Task: estimate the PBE result for Sn4S5Te2Se in Cm, monoclinic (remark: doubtful: it includes the strain energy of another functional's geometry).
Answer: enthalpy of mixing ΔH_mix from the Cm end members Sn4S5Se3 and Sn4S5Te3 4.299 meV atom⁻¹